LiF₂H (R3̄m, no. 166), +4.5% biaxial strain in the (11-20) plane by HSEsol → computed smallest valence-to-conduction band gap at the same k-point 10.14 eV
MoZr₂Hg (P4/mmm, no. 123) by WC → DOS near EF (about ±0.2 eV) 0.811 states/eV per atom, ⟨vF⟩ 3.741 10⁵ m/s
NiPt₄Ti₅Ge₅ (R3m, no. 160) by PET-OMat-S (machine-learned potential) (remark: without LO-TO splitting) → ω_max(Γ) 309 cm^-1
Ga₂CaSr₂P₄ (P1, no. 1), +1.5% uniaxial strain along [100], other dimensions held by HSE → computed smallest valence-to-conduction band gap at the same k-point 1.918 eV
CrRu2Rh6 (C2/m), -1.2% biaxial strain in the (001) plane by GGA-PBEsol → V/N 13.0 Å^3/atom
PbSiGe₂ (Amm2, no. 38), -0.8% uniaxial strain along [100] by GGA-PBEsol → computed band gap 0.00 eV
Au9InSn2 (P-6m2), -3% biaxial strain in the (0001) plane by GGA-PBEsol → DOS near EF (about ±0.4 eV) 0.317 states/eV per atom, avg. in-plane stress (+ = tension) 0.113 GPa
SiCl₃ (R3̄, no. 148), -1.6% biaxial strain in the (0001) plane by HSE12 → computed smallest valence-to-conduction band gap at the same k-point 6.965 eV
Pt₂ZrSe₆ (C2/m, no. 12), +1.2% biaxial strain in the (001) plane by rev-vdW-DF2 (remark: doubtful: the gap is so narrow that the bands may be inverted) → direction-averaged hole mass mh (harmonic mean) 0.376 m_e
VSi₃C₄ (R3m, no. 160), on the lattice of NbSi3C4 by r²SCAN → DOS near EF (about ±0.2 eV) 0.140 states/eV per atom, spin polarization P close to the Fermi level 85.75 %, highest spin magnetic moment among all atomic sites 0.982 μ_B
C8H18N2Se4 (C2/m), on the lattice of C8H18N2S4 by mBEEF → direction-averaged hole mass mh (harmonic mean) 3.219 m_e
SnNi₆Sr₂ (C2/m, no. 12), -1% uniaxial strain along [100] by SevenNet-l3i5 (machine-learned potential) → strain-induced change in total energy 0.331 meV/atom, uniaxial stress σ (positive in tension) -0.642 GPa